Simulation summary

PBEsol predicts that PtCo$_{3}$GeS$_{2}$ in R-3m (at the lattice parameters of PtCo$_{3}$SnS$_{2}$) has a magnetization M of 0.44 Bohr magnetons per atom.